crystal & symmetry & system & functional & result \\
\hline
rubidium cesium copper phosphide RbCs$_2$Cu$_3$P$_2$ & R-3m, no. 166 & - & HSE06 hybrid DFT & theoretical electronic band gap 2.06 eV \\
CuLiLa$_2$Sr$_2$S$_2$Te$_4$ & Amm2, no. 38 & superlattice, 1/1 stacking & DFT (PBEsol) & CBM effective mass 0.49 mₑ \\
tantalum molybdenum chromium carbide TaMoCr$_2$C$_2$ & Pm, no. 6 & - & RPA@r2SCAN & formation enthalpy -0.23 eV per atom \\
cadmium magnesium selenide Cd$_3$MgSe$_4$ & R3m, no. 160 & - & evGW0@r2SCAN & theoretical electronic band gap 2.07 eV \\
Zr8Rh2FeNi & P4212 & 2 + 2 superlattice & r2SCAN meta-GGA & formation enthalpy -0.37 eV per atom \\
Ag$_2$BaSbAs & P4/mmm, no. 123 & superlattice, 2/2 stacking & r2SCAN meta-GGA & density of states N(E) averaged over approximately E$_F$ ± 0.4 eV 0.317 states/eV per atom \\
Ni2Sn3 & P-3m1 & - & r2SCAN meta-GGA & theoretical electronic band gap 0.00 eV \\
La$_4$Se$_3$S$_3$ & P-1, no. 2 & superlattice, 2/2 stacking & r2SCAN meta-GGA & volume per atom 28.9 Å³ per atom \\
Co-Ag-Al compound Co$_2$AgAl & P4/mmm, no. 123 & - & DFT (PBEsol) & density of states N(E) averaged over approximately E$_F$ ± 0.4 eV 1.148 states/eV per atom; DOS spin polarization near E$_F$ -71.21 %; max. atomic spin moment m$_s$ 1.077 Bohr magnetons; magnetocrystalline anisotropy energy (positive for an easy axis) -0.110 meV/atom; magnetocrystalline anisotropy energy density (positive for an easy axis) -1.405 MJ/m³; orbital magnetic moment of the most magnetic element 0.073 Bohr magnetons \\
barium copper bismuth arsenide Ba$_2$Cu$_2$BiAs & P-3m1, no. 164 & superlattice, 2/2 stacking & vdW-DF2 & density of states N(E) averaged over approximately E$_F$ ± 0.4 eV 0.220 states/eV per atom \\
Y$_2$SrSe$_2$S$_2$ & P2/m, no. 10 & superlattice, 1/1 stacking & LDA (VWN) & theoretical electronic band gap 1.37 eV \\
zinc chromium tungsten nitride Zn$_2$CrWN$_4$ & P3m1, no. 156 & superlattice, 1/1 stacking & DFT (PBEsol) & theoretical electronic band gap 0.00 eV \\